DFT results

HSE06 predicts that Ge2SiO6 in P42/mnm, No. 136 has a magnetic moment per atom of 0.00 Bohr magnetons per atom.
r²SCAN gives Au6AlSi in Pmc21 a formation energy per atom of -0.10 eV per atom.